Calculated properties

| Formula | Symmetry | Case | Theory | Remark | Most stable charge state at the dislocation core with the Fermi level at mid-gap [e] | Equilibrium charge state q in the bulk for E_F = E_VBM + E_g/2 [e] |
|---|---|---|---|---|---|---|
| silicon carbide | F-43m, No. 216 | Ti_Si at the Si core of the Lomer edge dislocation, Burgers vector 1/2⟨110⟩, line along ⟨110⟩, glide plane (001), core structure: 5/7 ring, one defect per 12.3 Å of line | HSE06 on r2SCAN geometries | not checked against measurements; the crystal between the cell's cores is strongly sheared | 0.00 | 0.00 |